At the transition-state theory on HSE06-D3(BJ)//r2SCAN+rVV10 with a ωB97M-V cluster correction level, the etch step (*Si)SiH2F + H2O(g) → *SiH + SiH2F(OH)(g) (H2O breaking the last Si-Si back bond) on Si(111), with one H on each top Si atom (1.15 nm² cell) (remark: r2SCAN+rVV10 missed its lab check on barriers) shows a log10 of the rate of crossing the barrier in s⁻¹ (from the gas at 1 Torr, per free site, 25 °C) of -15.8, a log10 of the rate of crossing the barrier in s⁻¹ (from the gas at 1 Torr, per free site, 250 °C) of -8.1, a log10 of the rate of crossing the barrier in s⁻¹ (from the gas at 1 Torr, per free site, 600 °C) of -3.9 and a log10 of the rate constant of crossing the barrier in s⁻¹ (from the adsorbed state, 25 °C) of -9.0.